polar orthorhombic ZrO2 whose cation sites are 6.25% Gd and 3.12% Ce, with 1.56% of the O sites vacant to compensate, fully relaxed at zero stress, one Zr29Gd2CeO63 special quasirandom structure, uniform switching path that exchanges the polar and spacer layers | r²SCAN (remark: not checked against measurements) | energy barrier for polarization reversal: 31.5 meV per formula unit | energy offset of the reversed-polarization state from the starting state, without dopant migration: 20.2 meV per formula unit | Psp (half the switching charge along c): 42.5 μC/cm2